Simulation summary

- Al<sub>3</sub>Au<sub>3</sub>Sr (P2<sub>1</sub>/m, monoclinic): r²SCAN electric field gradient V<sub>zz</sub> at Sr -2.30 ×10²¹ V/m², η of the EFG at Sr 0.41, Sr quadrupolar coupling magnitude 17.0 MHz, highest nuclear quadrupole resonance frequency of strontium 2.79 MHz
- CrPt2Al4 (R-3m): r²SCAN relative change in magnetic moment per unit volumetric strain, (dM/M)/(dV/V) 0.82, bulk modulus B 157 GPa
- Pt<sub>6</sub>PdNi (P4/mmm, tetragonal): r²SCAN Ni magnetic moment 1.11 μ_B, Pd magnetic moment 0.17 μ_B
- Y7PdBr12 (R-3): r²SCAN+rVV10 electron DOS effective mass 3.4 m_e, effective density of states in the conduction band at 300 K 1.6e+20 cm⁻³, energy offset of the next same-spin conduction band 0.03 eV, m<sub>h</sub> 4.0 m_e, valence-band density-of-states effective mass 4.1 m_e, effective density of states in the valence band at 300 K 2.1e+20 cm⁻³